DFT results

compound; symmetry; case; functional; surface energy γ [J/m2]
Cu15Mg8GaSi8Se24S8; P1, #1; (001)-oriented surface; r2SCAN; 0.4
Sr2Th3Sn3C; P63/mcm, #193; (10-12)-oriented surface; r2SCAN; 0.8